MoO3 (space group R-3), temperature: 900, bands: hse06, carriers: electrons, doping: 19 / phonons at Γ and the response to a field (r2SCAN) / static permittivity, as AMSET was given it 14.9 / polar phonon's effective energy 77 meV
UBiBaKO7 (space group Imma), temperature: 900, bands: hse06, carriers: electrons, doping: 19 / phonons at Γ and the response to a field (r2SCAN) / static permittivity, as AMSET was given it 16.3 / polar phonon's effective energy 44 meV
shandite SnInCo3S2 / phonons at Γ and the response to a field (r2SCAN) / static permittivity, as AMSET was given it 51.9 / polar phonon's effective energy 20 meV
CuAg3Si2Te6 (space group P-1) / phonons at Γ and the response to a field (r2SCAN+rVV10) / static permittivity, as AMSET was given it 11.4 / polar phonon's effective energy 15 meV
Sc2Lu2C3 (space group I213), temperature: 600, bands: hse06, carriers: holes, doping: 19 / phonons at Γ and the response to a field (r2SCAN) / static permittivity, as AMSET was given it 50.4 / polar phonon's effective energy 48 meV
Bi3LuSr3 (space group P213), temperature: 600, bands: hse06, carriers: electrons, doping: 19 / phonons at Γ and the response to a field (r2SCAN+rVV10) / static permittivity, as AMSET was given it 24.9 / polar phonon's effective energy 13 meV
CdP (space group Pbca), temperature: 900, bands: hse06, carriers: electrons, doping: 19 / phonons at Γ and the response to a field (r2SCAN+rVV10) / static permittivity, as AMSET was given it 22.0 / polar phonon's effective energy 19 meV
AuAsTe (space group C2/c), temperature: 600, bands: hse06, carriers: electrons, doping: 19 / phonons at Γ and the response to a field (r2SCAN+rVV10) / static permittivity, as AMSET was given it 32.4 / polar phonon's effective energy 15 meV